- Ba4Fe6O13 (space group I-43m): r²SCAN+U heat of formation -2.2 eV per atom
- MnCo2Al4 (space group R-3m): r²SCAN heat of formation -0.4 eV per atom
- CuAu2TiSe4 (space group R-3m): r²SCAN+rVV10 heat of formation -0.3 eV per atom
- La2AlWN5 (space group Ima2): r²SCAN heat of formation -1.3 eV per atom